Calculated properties

r2SCAN+rVV10 gives RuO4 adsorbed on a full inhibitor layer of CF3COOH (bound by CF3COOH → C2O2F3* + ½ H2; 6.3 per nm²), less one molecule per cell, on bare ruthenium(0001) (in-plane cell area 1.57 nm²) (remark: it binds more strongly between the inhibitors) a d$_{min}$(Ru_molecule–F_inhibitor) of 3.36 Å, a precursor Ru height above the top non-hydrogen atom of the undisturbed layer of 2.2 Å and a net Bader charge on the adsorbed molecule of 0.00 e.